DFT results

Cu2GaAlO4 (C2/m, monoclinic)
functional: PBE0
calculated lowest direct band-gap energy E_dir: 3.689 eV